Computed values

Calculations on Ag6RhBr12 (space group R-3) with r2SCAN+rVV10 yield a main component Vzz of the EFG tensor at Ag of 4.35 ×10²¹ V/m², an Ag-site field-gradient asymmetry parameter of 0.47, a main component Vzz of the EFG tensor at Rh of 0.60 ×10²¹ V/m² and a Rh-site field-gradient asymmetry parameter of 0.00.